crystal, symmetry, case, functional, result
hafnium germanate(100) slab, "Cmmm, orthorhombic", 13.1 Å thick film, HSE06@PBE, CBM depth below vacuum 6.3 eV
InAlSb2(11-20) slab, "R3m, rhombohedral", 4.5 Å thick film, DFT-LDA, CBM depth below vacuum 4.0 eV
CsK4(010) slab, "C2/m, monoclinic", 7.4 Å thick film, DFT-LDA, calculated band gap Eg 0.0 eV
ZrCuSiAs, "P4/nmm, tetragonal", -, DFT (PBEsol), DOS within ~0.4 eV of EF 0.203 states/eV per atom